Formula; Space group; System; Method; Remark; Result
InGa4Al3As8; No. 6; Sn-for-Al substitution (site 1 of 3), 1 in 6; HSE06; doubtful; substitutional energy 2.13 eV
SrCaPtAl; R3m; (11-20) surface, 10.8 Å film; r2SCAN; -; "mean NN distance 2.749 Å; film thickness (nucleus to nucleus) 8.965 Å; minimum atomic pair distance r_min 2.389 Å"
BaMgPt2Al(100) surface; No. 119; 8.6 Å film; r2SCAN+SOC; doubtful; D(E) averaged from about 0.2 eV below to about 0.2 eV above EF 0.440 states/eV per atom
W4Mo; I4/m; Pb substituting for Mo, 1 in 5; HSE06; doubtful: it includes the strain energy of another functional's geometry; substitutional energy 3.35 eV
K2LaYO4; No. 10; Sr-for-K substitution (site 2 of 2), 1 in 8; LDA; doubtful: it includes the strain energy of another functional's geometry; substitutional energy -0.38 eV
Ta4Ni3PtSi4; No. 215; -; PET-OMat-S (machine-learned potential); -; compression modulus 181 GPa
Pt2TeSCl4; No. 1; -; HSE06; -; calculated bandgap 2.35 eV
Y2Ge; No. 157; -; HISS; -; D(E) averaged from about 0.4 eV below to about 0.4 eV above EF 0.798 states/eV per atom
La2AgF8; No. 12; -; WC; -; D(E) averaged from about 0.4 eV below to about 0.4 eV above EF 0.247 states/eV per atom
CrCo5Al4(110) surface; No. 123; 4.0 Å film; r2SCAN; doubtful; workfunction 4.42 eV
ScPt4Al3; R-3m; (11-20) surface, 8.6 Å film; r2SCAN; -; surface energy γ 1.58 J/m^2
titanium orthosilicate(100) surface; No. 113; 8.7 Å film; PBEsol; -; IP 7.67 eV
Hf5Mn4Fe(110) surface; No. 123; 8.8 Å film; r2SCAN; doubtful; magnetization M 1.07 Bohr magnetons per atom
YGa4Al; Pmma; -; r2SCAN; -; D(E) averaged from about 0.4 eV below to about 0.4 eV above EF 0.342 states/eV per atom
Ba2MgAg7; No. 115; neutral Mg on the Ba site, 30-atom cell, from the pure elements; r2SCAN+SOC; doubtful: it includes the strain energy of another functional's geometry; formation enthalpy 1.79 eV
In2Ga2SSe3; No. 6; -; rev-vdW-DF2; -; harmonic mean of the directional hole effective masses 0.169 mₑ
Pb4CdTe2S3; No. 71; -; AM05; doubtful: it includes the strain energy of another functional's geometry; formation energy per atom -0.38 eV per atom
MgV4AlC2(11-20) surface; No. 187; 7.3 Å film; r2SCAN+D3(BJ); -; surface energy γ 3.15 J/m^2
MgAu2AgAl2; P-3m1; (10-10) surface, 3.9 Å film; N12; -; workfunction 3.85 eV
MgLaRhSi2(100) surface; No. 119; 10.3 Å film; vdW-DF3-opt1; -; workfunction 3.82 eV
Au4In4SnBi3; No. 6; -; PET-MAD-S 1.6 (machine-learned potential); -; "Hill-averaged shear modulus GH 11.33 GPa; polycrystalline Young's modulus (Hill) 32.02 GPa; maximum zone-centre vibrational frequency of the computational cell 144.0 cm^-1; νH 0.413; polycrystalline longitudinal sound velocity 2.667 km/s; vt (polycrystal) 1.025 km/s"
NbSiSe; No. 129; 2D sheet, 3 layers; r2SCAN; -; calculated bandgap 0.00 eV
Cd2Hg3Se3Te2; Cm; Br substituting for Se (site 3 of 3), 1 in 9; PBEsol+D3(BJ); doubtful: it includes the strain energy of another functional's geometry; substitutional energy -0.16 eV
AgHg2AlTe4; No. 121; -; r2SCAN; -; formation energy per atom -0.31 eV per atom